1. GaAl2P3 (010) [Imm2], 5.8 Å film: PBE+D3(BJ) computed minimum direct band gap 0.726 eV
2. wurtzite zinc sulphide (10-10) [P6_3mc], 10.0 Å film: PBEsol+D3(BJ) computed minimum direct band gap 2.158 eV [observed: bulk ZnS (2H, P63mc): band gap 3.91 eV (2 K, gap at Gamma)]